Computed values

compound & symmetry & system & method & remark & result \\
\hline
an interstitial N2 molecule in amorphous InGaZnO4 & - & Fermi level at the conduction band minimum, against N2 gas & DD-PBE0 & a learned potential made the glass; not checked against measurements; without dispersion & site-to-site standard deviation of the formation energy E$_{f}$ in the 0 charge state (sites beside voids) 0.52 eV \\
gas-phase ion-pair process e⁻ + SiF$_{2}$(NCO) → SiF$_{2}$⁺ + NCO⁻ + e⁻ & - & - & B2GP-PLYP-D3(BJ)//ωB97X-D3(BJ) & not checked against measurements & thermochemical onset at 0 K 10.17 eV \\
Br⁻ + GaO dissociation channel of isolated GaOBr⁻ & - & - & ωB97M-V//ωB97X-D3(BJ) & not checked against measurements & dissociation energy at 0 K 1.64 eV \\
amorphous In-Ga-Zn oxide (In:Ga:Zn = 3:1:2) & - & O atom (bonded to 1 In, 1 Ga and 2 Zn; 3.25 Å from the defect) at interstitial H (charge +1; as a hydroxyl; nearest metals Zn at 2.3 Å, Zn at 2.3 Å, In at 2.6 Å, In at 2.9 Å and In at 3.0 Å) & r²SCAN & not checked against measurements; a learned potential made the glass; without the cell's charged background, about 0.2 eV higher per unit of positive charge; with the core hole its sign may differ & initial-state O 1s binding energy relative to the average for oxygen in the defect-free film 0.69 eV; initial-state O 1s core-level binding energy shift relative to the same atom in the defect-free structure 0.19 eV \\
free-standing (010) slab of monoclinic (P21/c) HfO$_{2}$ with 6 cation layers & - & bare slab, in-plane cell relaxed, areas from the unrelaxed cell & one-shot HSE06 on r2SCAN+rVV10 orbitals and geometries & this method missed its lab check; the k-mesh can miss a band edge & ionisation energy from the bulk band edge (mean of both faces) 8.98 eV \\
HfCp(NMe2)3 adsorbed on β-Si3N4(0001) with 6.0 OH and 6.0 NH per nm² & - & coverage 0.67 per nm², intact & r2SCAN+rVV10 & the surface is metastable, as it has a lower form; at best metastable, as a reacted form is lower in r2SCAN+rVV10 & Bader charge on the adsorbate (net, positive for electron loss) 0.13 e; VL shift upon adsorption -1.24 eV \\
amorphous In-Ga oxide (In:Ga = 3:1) & - & Ga atom (bonded to 4 O; 3.74 Å from the defect) at an O vacancy (charge +2; the missing O was bonded to 4 In; nearest metals In at 2.3 Å, In at 2.3 Å, In at 2.5 Å, In at 3.0 Å and In at 3.2 Å) & r²SCAN & such values missed their lab check; a learned potential made the glass; includes a lasting rearrangement of the glass & ⁷¹Ga quadrupolar coupling constant C_Q 13.1 MHz; electric field gradient asymmetry parameter 0.21 \\
amorphous In-Ga-Zn oxide (In:Ga:Zn = 1:3:6) & - & O atom (bonded to 1 Ga and 2 Zn; 2.52 Å from the defect) at interstitial H (charge -1; as H on metal; nearest metals Zn at 1.6 Å, Zn at 1.7 Å, Ga at 2.3 Å, Zn at 2.9 Å and Zn at 3.0 Å) & r²SCAN & such values missed their lab check; a learned potential made the glass; usually not the lowest form at this charge & ¹⁷O C_Q 5.06 MHz; electric field gradient asymmetry parameter 0.86 \\
Ti vacancy on Al-terminated D022 Al3Ti(110) & - & most stable bulk-truncated termination & GGA-PBEsol & not checked against measurements; its lowest form is Al vacancy plus Al on Ti's site & effective formation energy, measured from the perfectly stoichiometric bulk crystal at 300 °C 1.59 eV \\
Mg/Zr co-substituted wurtzite GaN with cation-site fractions of 8.33% Mg and 8.33% Zr & - & (0001) epitaxial film, 0% biaxial strain, alloy modeled by one Ga$_{40}$Mg$_{4}$Zr$_{4}$N$_{48}$ SQS & r2SCAN+rVV10 & - & V per cation 23.49 Å^3; ratio of lattice constants c/a 1.606; average internal parameter u 0.3808; average in-plane stress (positive = tensile, negative = compressive) 0.0 GPa \\
ferroelectric Pca2_1 Hf$_{0.5}$Zr$_{0.5}$O$_{2}$(001) film sandwiched between Ir(110) electrodes under short-circuit conditions & - & 8 cation planes thick, ordered alloy, fcc Ir strained to fit the film, abrupt single-domain model, polarization counted from cubic fluorite, polarized from bottom to top, with one O vacancy in the outermost layer at the bottom interface, one per 79 Å², neutral cell & PBEsol on r2SCAN+rVV10 geometries & not checked against measurements & uncorrected vacancy formation energy referenced to O$_{2}$ at 0 K 3.16 eV \\
amorphous SiO2 with one OH group to six Si (modelled as Si36O75H6) & - & one Ar atom, at one cell's lowest site, centred 3.29 Å from the nearest atom of the undisturbed glass, closest contact Ar to O 3.30 Å & r2SCAN on r2SCAN+rVV10 geometries & not checked against measurements; the glass is a bond-switching model & energy of solution from the gas phase (negative if energetically favourable) -0.07 eV \\
gas-phase negative ion formation via e⁻ + SiH$_{2}$FI → SiH$_{2}$F + I⁻ & - & - & r2SCAN-D4//ωB97X-D3(BJ) & not checked against measurements & thermochemical onset at 0 K 0.21 eV \\
exchange reaction SiH(CH$_{3}$)$_{3}$(g) + SiH$_{2}$Cl$_{2}$(g) → SiCl(CH$_{3}$)$_{3}$(g) + SiH$_{3}$Cl(g) & - & - & r2SCAN-D4//ωB97X-D3(BJ) & not checked against measurements & molar reaction enthalpy Δ$_{r}$H at T = 298 K -20.4 kJ/mol \\
the reaction 2 NiCp2(g) + SiH3N(CH3)2(g) → Ni2Si(s) + 4 CpH(g) + CH3NCH2(g) & - & - & ωB97M-V with measured sublimation enthalpies and rev-vdW-DF2's formation energy of the solid & this method missed its lab check & reaction enthalpy ΔH at T = 298 K -1.92 eV \\
Si$_{46}$N$_{32}$C$_{26}$H$_{28}$ model of a-SiCN:H at 21 at% H & - & one HF molecule, at the bottleneck of one cell, ring of 10 Si, 4 C and 6 N atoms, centered 2.23 Å from the nearest atom of the unperturbed glass, shortest contact H–H 2.03 Å & transition-state theory on r2SCAN+rVV10 & not checked against measurements; the glass is a bond-switching model; for the intact gas, which may also react with the glass; uncertain by an order of magnitude or more; a real film may be far more permeable & log10 P at 200 °C for that cell (dilute-gas permeability P in mol/(m·s·Pa)) -10.9; log10 P at 400 °C for that cell (dilute-gas permeability P in mol/(m·s·Pa)) -11.8 \\
a-Al$_{2}$O$_{3}$ with a surface OH coverage of 7.2 per nm² & - & Mo(CO)6 adsorbed on a full inhibitor layer of methanesulfonic acid (bound by MeSO3H + OH* → CH3SO3* + H2O; 3.6 per nm²), less one molecule per cell,, A = 1.11 nm², P = 10 Pa & transition-state theory on r2SCAN+rVV10 & not checked against measurements; one patch of a glass that a learned potential made; the slab has a lower form; with estimated vibrations & log10 of the fractional coverage of physisorbed or chemisorbed intact molecules in equilibrium with the gas at 250 °C, not counting reactions -6.1 \\
diamond (carbon) & - & oxygen interstitial ($\mathrm{O_{i}}$), neutral charge state, defect density 1×10²⁰ cm⁻³ & HSE06 (partly with r2SCAN force constants) + T-matrix and Boltzmann transport & the same calculation in r2SCAN missed its lab check; from a small supercell, whose images affect the defect strongly & phonon thermal conductivity at 300 K including only the defect's force-constant perturbation and not its mass 1090 W/(m K) \\
amorphous In-Ga oxide (In:Ga = 1:5) & - & O atom (bonded to 1 In and 2 Ga; 2.80 Å from the defect) at interstitial H (charge -1; as H on metal; nearest metals Ga at 1.5 Å, Ga at 2.5 Å, In at 2.5 Å, Ga at 3.0 Å and Ga at 3.2 Å) & r²SCAN & such values missed their lab check; a learned potential made the glass; usually not the lowest form at this charge; includes a lasting rearrangement of the glass & ¹⁷O C_Q 6.34 MHz; electric field gradient asymmetry parameter 0.17 \\
HCl on a suspended single layer of MoSe$_{2}$ & - & non-dissociative adsorption, θ = 0.66 nm⁻² & HSE06-D3//r2SCAN+rVV10 & not checked against measurements & adsorbate binding energy E$_{b}$ (more negative = stronger binding) -0.24 eV \\
zinc-blende GeSi & F-43m & Mn on Si's site & HSE06 & this method missed its lab check on levels & no-phonon line energy for electron trapping by the defect in charge state 0 0.63 eV \\
gaseous VBr & - & name: vanadium monobromide & PBE0-D3(BJ)//ωB97X-D3(BJ) & not checked against measurements; a ground state's spin is unsure & adiabatic electron affinity E$_{ea}$ 1.00 eV; vertical electron detachment energy of the anion 1.07 eV \\
magnesium monoxide & No. 225 & boron at the magnesium position (BMg), 1×10²⁰ cm⁻³ defects in the +1 charge state, B displaced from the lattice site on relaxation, without phonon–carrier scattering & r2SCAN + T-matrix and Boltzmann transport & this method missed its lab check on dopants that give free carriers; the defect's scattering is probably a little low & κ$_{lat}$(200 K) 60.6 W/(m K); κ$_{lat}$(400 K) 30.9 W/(m K); κ$_{lat}$(600 K) 20.6 W/(m K) \\
CoCp2 adsorbed on amorphous SiO2 with 4.1 Si-CH3 per nm² & - & non-dissociative adsorption, θ = 0.69 nm⁻² & r2SCAN+rVV10 & not checked against measurements; one small patch, and a learned potential made the glass & adsorbate binding energy E$_{b}$ (more negative = stronger binding) -0.51 eV \\